PBEsol run on m-LaNbO4, +1.5% shear strain between [100] and [010] (remark: doubtful) finished: orientationally averaged effective hole mass (harmonic average) = 1.912 m_e